* second transition state in the aqueous cleavage of the Si-H bond of Si(SiH3)3-H (a cluster model of silicon) by water (helped by F⁻), 3 further explicit waters, etchant at 1 mol/L, associative path; at this point: Si-H breaks and H transfer: ωB97M-V/SMD//B3LYP-D4 WBI(Si–H_leaving) 0.61, partial charge on the central Si from IAO population analysis 0.34 e, q_IAO(leaving H) -0.32 e
* Si(001)-(2×1) with all other surface sites capped by H, reaction Ge2H6(g) → GeH3* + GeH3* (dissociative adsorption) at neighbouring atoms of two dimers in one row (bare Si and bare Si), surface supercell of 2.36 nm²: r²SCAN+rVV10 ΔE_ZPE of the intrinsic activation barrier (adsorbed state → TS) -0.01 eV, ΔE_ZPE of the TS with respect to the separated reactants 0.00 eV, ΔE_ZPE of adsorption, prior to reaction 0.01 eV, zero-point vibrational contribution to the energy of reaction, with the separated reactants as the zero of energy and the product as the final state 0.04 eV
* amorphous indium gallium zinc oxide with an atomic ratio of In:Ga:Zn = 2:1:1, O atom (bonded to 3 In and 1 Zn; 3.05 Å from the defect) at interstitial H (charge +1; as a hydroxyl; nearest metals Zn at 2.5 Å, In at 2.6 Å, In at 2.7 Å, In at 2.9 Å and In at 3.2 Å): LAK on r²SCAN geometries (remark: such values missed their lab check; a learned potential made the glass) ¹⁷O quadrupole coupling constant (C_Q) -2.18 MHz
* gaseous Sb(SiH3), name: (silyl)antimony: PBE0-D3(BJ)//ωB97X-D3(BJ) (remark: not checked against measurements) vertical ionization energy 8.41 eV, adiabatic ionization potential 8.28 eV, vertical electron affinity (VEA) 1.53 eV, AEA 1.64 eV, VDE of the anion 1.70 eV
* wurtzite Al0.75Sc0.25N with substitutional Ca (2.08% of cations) and substitutional O (2.08% of anions), fully relaxed Al35Sc12CaN47O supercell, one special quasi-random structure: DFT (PBEsol) basal-plane static dielectric constant at fixed strain 9.67, clamped static relative permittivity along the c axis 13.09
* gas-phase reaction AlEt3 + NH3 → AlEt2(NH2) + C2H6: r²SCAN-D4//PBE0-D3(BJ) (remark: not checked against measurements) heat of reaction at 298 K (ΔH, negative if exothermic) -112.7 kJ mol⁻¹
* tetragonal P42/nmc ZrO2 with Si substituting 6.25% of the cations, epitaxially strained to the (001) plane of the polar phase at +2% biaxial strain, in its own lowest-energy orientation, single Zr30Si2O64 SQS: DFT-LDA (remark: the same calculation in r2SCAN+rVV10 missed its lab check; the tetragonal cell is distorted, and is tetragonal only on average) mean static dielectric constant at fixed strain 23.7, out-of-plane static permittivity at fixed strain, fourfold axis in plane 26.0, smallest principal static relative permittivity, strain-clamped 19.5, middle eigenvalue of the static dielectric tensor at fixed strain 25.0, largest eigenvalue of the static dielectric tensor at fixed strain 26.6
* the transition state for diffusion of N into the Al-terminated θ-CuAl2(001) surface, the most weakly bound atom of an adsorbed layer of 9.6 N atoms/nm² (7 per cell), with the others left on the surface, between its most stable site up to 2.15 Å deep and that 2.15 to 4.3 Å deep: rev-vdW-DF2 (remark: the layer reconstructs the surface, and other reconstructions may be lower; a whole plane shifted sideways, so it may depend on the slab's size; the saddle leads to a state with another adatom moved) z(N) − z(top atoms of clean surface) -0.78 Å, d_min(N–Al) 1.83 Å, d_min(N–Cu) 2.25 Å, distance between N and its nearest N neighbour in the adsorbed layer 2.71 Å, net Bader charge of N -2.11 e
* elementary step CH3C(CH2)NC(CH3)NCCH2* → CH2C(CH2)NC(CH3)NCCH2* + H* on the Ni-terminated (100) surface of δ-Ni2Si (axes b < a < c): harmonic transition-state theory on rev-vdW-DF2 (remark: this method missed its lab check on barriers) log10(k_f/s⁻¹) at 200 °C 6.4, log10(k_f/s⁻¹) at 300 °C 7.5, log10(k_f/s⁻¹) at 400 °C 8.2, log10(k_rev/s⁻¹) at 300 °C, per site at unit coverages 8.8, log10 of the reactive sticking coefficient at 300 °C 0.0
* ligand detachment step on Al3Ti(110) with Al termination (Ti(N(CH3)2)Cl2* → TiCl2* + N(CH3)2*): optB88-vdW//rev-vdW-DF2 (remark: the same calculation in rev-vdW-DF2 missed its lab check) forward activation barrier from the adsorbed reactant 0.91 eV
* interstitial H near the interface in model 2 of a-SiO2 on a-InGaZnO4, d = 0.4 Å from interface 2 into a-SiO2, bonding: 1 O (q = +1), 1 Zn (q = -1): HSE06 hybrid DFT (remark: one site in one model; the H stays a proton, with its electrons on the stack's own atoms; this method missed its lab check) isotropic 67Zn hyperfine parameter at the most spin-polarized atom in charge state 0 903.1 MHz
* amorphous indium gallium zinc oxide with an atomic ratio of In:Ga:Zn = 5:1:6, In atom (with a share of the trapped electrons; neighbours O at 2.12, 2.13 and 2.28 Å; nearest metal Zn at 2.59 Å; 2.67 Å from the defect) at interstitial H (charge -1; as a hydroxyl; nearest metals In at 2.6 Å, Zn at 2.6 Å, In at 2.7 Å, Zn at 2.7 Å and In at 2.8 Å): HSE06 on r²SCAN geometries (remark: such values missed their lab check, which had only other elements; a learned potential made the glass; the structure isn't a minimum in HSE06; it may ionize in a larger cell; metals trap two of the electrons, and in HSE06 such forms are almost never as stable as charge +1) ¹¹⁵In quadrupolar coupling constant C_Q -349 MHz, asymmetry parameter of the nuclear quadrupole interaction 0.77
* substitutional Ag at a site 4.6 Å below the Ru(10-10) surface: BEEF-vdW on rescaled rev-vdW-DF2 geometries (remark: the same calculation in rev-vdW-DF2 missed its lab check on pure metals) Ag_Ru defect formation energy with chemical potentials from solid Ag and solid Ru 1.82 eV
* CH3CH2C(O)CHCHCCH_ads on molybdenum (110): r²SCAN+rVV10//rev-vdW-DF2 (remark: the same calculation in rev-vdW-DF2 missed its lab check on binding energies) free energy of adsorption with harmonic vibrational contributions at 200 °C and 10 Pa -5.20 eV, free energy of adsorption with harmonic vibrational contributions at 300 °C and 10 Pa -4.85 eV, free energy of adsorption with harmonic vibrational contributions at 400 °C and 10 Pa -4.51 eV
* amorphous indium gallium zinc oxide with an atomic ratio of In:Ga:Zn = 5:1:3, O atom (neighbours Ga at 1.89 Å (which has 4 O), Zn at 2.02 Å (4 O), In at 2.24 Å (6 O), In at 2.42 Å (5 O); 2.7 Å from the defect) at an O vacancy (charge 0; the missing O was bonded to 4 In; nearest metals In at 1.7 Å, In at 1.9 Å, In at 2.1 Å, In at 2.6 Å and Zn at 3.2 Å): r²SCAN with half a core hole (remark: such values missed their lab check; a learned potential made the glass; it may ionize in a larger cell) defect-induced shift of the same atom's O K-edge onset -0.09 eV, O K-edge absorption centroid shift relative to the same atom without the defect -0.54 eV
* a-HfO2 with a surface OH coverage of 6.7 per nm², reaction Hf(NMe2)4 → HfC8H24N4(H)* (in which the surface's O-H bond parts, with what it took from the surface in brackets; Hf(NMe2)4 = tetrakis(dimethylamido)hafnium) at a full inhibitor layer of pivalic acid (bound by tBuCOOH + OH* → C5H9O2* + H2O; 3.3 per nm²), supercell area of 1.19 nm²: HSE06-D3(BJ)//r²SCAN+rVV10 (remark: not checked against measurements; a product has no bond to the surface, and might desorb; one patch of a glass that a learned potential made) reaction energy from the separated reactants to the adsorbed products 0.61 eV
* the gas-phase dissociative ionization e⁻ + SbF3 → SbF2⁺ + F + 2 e⁻: PBE0-D3(BJ)//ωB97X-D3(BJ) (remark: not checked against measurements) thermochemical threshold at 0 K 13.52 eV
* low-density a-InGaZnO4 (ρ = 5.24 g/cm³), In atom (bonded to 5 O; 2.60 Å from the defect) at an O vacancy holding two H (charge 0; as two H on metals; the missing O was bonded to 2 Ga and 2 Zn; nearest metals Ga at 1.8 Å, Zn at 2.1 Å, Ga at 2.7 Å, Zn at 2.7 Å and Zn at 3.6 Å): LAK on r²SCAN geometries (remark: such values missed their lab check, which had only other elements; a learned potential made the glass; includes a lasting rearrangement of the glass; the sign means little, as η is near 1) ¹¹⁵In quadrupolar coupling constant C_Q 230 MHz
* bare C54-TiSi2(001), surface Ti atom (bonded to 6 Si, and to O of the adsorbate; 0.2 Å below the adsorbate-free surface's top heavy atom) beside reacted O2 (split into 2 × O (on Si and Ti)), coverage 0.64 per nm²: RPBE ΔSCF on r²SCAN+rVV10 geometries (remark: its lab check passed, but had no case like this; the thin slab distorts; the surface is metastable, as it has a lower form; its calibration, in a metal, may not carry over; other products may be lower) Fermi-referenced Ti 2p3/2 XPS binding energy calibrated to a single measured peak 453.60 eV
* gaseous RhF2(OH)⁺, cation of: difluoro(hydroxo)rhodium: ωB97M-V//ωB97X-D3(BJ) (remark: a ground state's spin is unsure) ground-state multiplicity 2
* gas-phase dissociation LaCp3 → LaCp2 + Cp: B2GP-PLYP-D3(BJ)//ωB97X-D3(BJ) (remark: not checked against measurements) bond dissociation energy (BDE) at 0 K 4.43 eV
* β-ZrF4 (-111) facet, ligand transfer F* + SiCl4 → Cl* + SiFCl3, which hands Cl to a top Zr atom (originally bonded to 6 F), cell area 1.80 nm²: r²SCAN+rVV10 Cl-Zr separation at the saddle point (bond formed in the reaction) 2.55 Å, Si-F separation at the saddle point (bond formed in the reaction) 1.76 Å, Si-Cl separation at the saddle point (bond broken in the reaction) 2.36 Å, F-Zr separation at the saddle point (bond broken in the reaction) 2.18 Å, lower bound on the imaginary-mode wavenumber of the transition state 53 cm-1
* Cl adatom on clean ZrN(100), areal density of adsorbates: 0.73 nm⁻²: rev-vdW-DF2 (remark: the same calculation in r2SCAN+rVV10 missed its lab check; the program warned about an electronic state) binding energy to the surface (negative if bound) -4.62 eV, adsorption energy with respect to 1/2 Cl2(g) -3.20 eV
* isolated neutral As–Zr atom pair, lowest-lying state found, measured from the free-atom dissociation limit: scalar-relativistic CCSD(T) (remark: not checked against measurements) V(r = 0.9 Å) 245.2 eV, V(r = 1 Å) 160.5 eV, V(r = 1.1 Å) 105.4 eV, V(r = 1.2 Å) 69.08 eV, V(r = 1.3 Å) 45.30 eV, V(r = 1.4 Å) 29.71 eV
* SiH3N(CH3)2 adsorption on Ru/Si-terminated CsCl-type RuSi(110): detailed balance with unit sticking on optB88-vdW//rev-vdW-DF2 (remark: the same calculation in rev-vdW-DF2 missed its lab check on binding energies) log10 k_des (s⁻¹) at 200 °C -1.3, log10 k_des (s⁻¹) at 300 °C 2.2, log10 k_des (s⁻¹) at 400 °C 4.6
* Al2MgO4 spinel, Na(Mg) defect: r2SCAN meta-GGA shortest Na–O bond length, q = 0 2.06 Å, Δr(Na) from the lattice site, q = 0 0.03 Å
* Pt5InAs (P4/mmm), r2SCAN structure: HSE06 hybrid DFT ρλ along the a axis at constant λ 55.0 ×10⁻¹⁶ Ω m², ρ₀λ product along c (constant mean free path approximation) 34.8 ×10⁻¹⁶ Ω m², ρ·λ (constant-MFP model, with ρ taken as 3/Tr σ) 46.1 ×10⁻¹⁶ Ω m²
* one N atom replacing one O atom in amorphous Ga-Zn oxide (Ga:Zn atomic ratio 5:1), at an O site with original Ga–O bond lengths of 1.84, 1.92 and 1.96 Å: HSE06 hybrid DFT (remark: a learned potential made the glass; not checked against measurements, and a related check on crystals missed; one site in one model) energy of reaction of ½N2 with the oxygen vacancy of charge 0 to give a filled site of charge -1 (Fermi level at the bottom of the conduction band, negative if energetically favourable) -1.01 eV, energy of reaction of ½N2 with the oxygen vacancy of charge +2 to give a filled site of charge -1 (Fermi level at the bottom of the conduction band, negative if energetically favourable) -1.30 eV
* glassy AlN, one Ne atom, at rest in the lowest-energy site of one cell, centered 2.26 Å from the nearest atom of the pristine glass, shortest contact Ne–N 2.39 Å: r²SCAN+rVV10 (remark: a learned potential made the glass) highest harmonic frequency of the guest (host atoms fixed) 330 cm-1, rigid-host harmonic frequency ω of guest mode 2 (in descending order of frequency) 190 cm-1, 3rd highest harmonic frequency of the guest (host atoms fixed) 170 cm-1
* non-crystalline Ta36Si54N10, structure obtained by quenching the liquid: r²SCAN on PBEsol geometries (remark: a learned potential made the glass) approximate fractional Ta character of the projected DOS at ε_F 80 %, approximate fractional Si character of the projected DOS at ε_F 17 %, approximate fractional N character of the projected DOS at ε_F 3 %
* Cu (Fm-3m), adsorbed atomic Cl on the (111) surface, unreconstructed, with the A step (close-packed, with a square microfacet), on the vicinal (557) surface with terraces 12.4 Å wide, one Cl per 7.6 Å of step, with Cl at the step, bonded to 2 Cu of the step's edge and 1 Cu of the terrace: RPBE on rescaled PBEsol geometries (remark: not checked against measurements) relative energy ΔE with respect to the most favorable terrace site -0.30 eV
* GaAs:Sn (F-43m, N_Sn = 6.9×10²⁰ cm⁻³, 3.12% of Ga sites), neutral dopants arranged periodically, fixed undoped r2SCAN cell, without spin-orbit interaction: HSE06 on r²SCAN geometries (remark: this method missed its lab check; the sampled k-points may miss some valleys) optical gap widening in a charged cell of the undoped host with as many extra electrons and a uniform positive background 0.771 eV, optical effective mass m*_opt of the dopant-free host with as many extra electrons and a uniform neutralizing background 0.194 m₀, unscreened plasma frequency of the undoped host with the same number of electrons in a jellium background 2.21 eV